DFT results

gamma-Ge3N4 (Fd-3m), -1.6% biaxial strain in the (110) plane by mBJ -> orientationally averaged effective hole mass (harmonic average) 0.956 m0, 50th-percentile optical transition energy 9.716 eV